First-principles data

formula, symmetry, system, theory, remark, CBM effective mass [mₑ], measured
monoclinic O4 Si1 Ti1, P2, -, LDA+U, doubtful, 1.76, -
HfZr2SnO8, Amm2, +2.25% shear strain between [001] and [100], PBEsol, -, 0.53, -
orthorhombic Hg2 Pb1 S5 Zn2, Imm2, on the lattice of CdHg2Zn2S5, r2SCAN, -, 0.43, -
TiO2-II, Pbcn, "+1.6% uniaxial strain along [001], other dimensions held", PBEsol, doubtful, 1.86, "unstrained TiO2 (anatase, I41/amd): electron mass 1 m_e (smallest effective mass, slightly oxygen-deficient)"
In2AlN3, C2/c, -, PBEsol, -, 0.14, -
hexagonal Ag1 Li5 Te3, P-62m, -, PBE, doubtful: the gap is so narrow that the bands may be inverted, 0.52, -
O3 Pb1 Se1, -, 2D slab, WC, -, 0.49, -
tetragonal Hf1 O6 Sr2 Ti1, I4/m, -, LAK, doubtful, 0.86, -
Mg2N2O7, C2/m, -, PBEsol, -, 0.68, -
tetragonal Cs1 Hf2 In1 O6, P4/mmm, at 6 GPa, PBE, doubtful: the gap is so narrow that the bands may be inverted, 0.28, -
CoCdCr4O8, F-43m, -, r2SCAN, not the ground state, 1.81, -
triclinic Ba4 Hf3 S12 Zr1, P-1, "-3% uniaxial strain along [001], other dimensions held", r2SCAN, -, 0.32, -
trigonal Ga1 N3 Sc1 Y1, P3m1, -, LDA, -, 0.34, -
rock-salt TlCl, Fm-3m, -, PBE+SOC, -, 0.38, "TlCl (phase not stated): electron mass 0.551 m_e (polaron mass, at 5 K or lower, cyclotron resonance)"
LuNbO4, Cmmm, -, PBE, -, 0.88, -
tetragonal Ba1 Ca1 O6 Sn2, P4/mmm, -, r2SCAN, -, 0.22, -
K3NaTe2O6, P-3, -2.4% biaxial strain in the (0001) plane, PBE+D3(BJ), -, 1.16, -
SbAl5P3As3, Cm, -, PBE, -, 0.45, -
In3Se2S, Cm, -3% biaxial strain in the (001) plane, PBE+D3(BJ), -, 0.12, -
Y2TaNbO8, C2, -, PBE, -, 3.55, -
HfZrO4, Pc, +1% biaxial strain in the (001) plane, PBEsol, doubtful, 2.15, -
tetragonal Al1 Cu1 Ge1 Se4, I-4, -1% biaxial strain in the (100) plane, vdW-DF-C09, doubtful, 0.52, -
orthorhombic Os1 P1 Sb1, Pmn21, -, PBEsol, -, 0.66, -
B3 AlSb, -, -, PBE+D3, "doubtful: the k-points may have missed a band edge, or a crossing of bands", 0.35, electron mass 0.39 m_e (300 K)